Calculations on the gas-phase dissociative electron attachment e⁻ + GaMe2(PH3) → GaMe(PH3)⁻ + CH3 with CCSD(T)//ωB97X-D3(BJ) (remark: not checked against measurements; a structure keeps a stray imaginary mode) yield a thermochemical threshold energy at 0 K of 1.60 eV.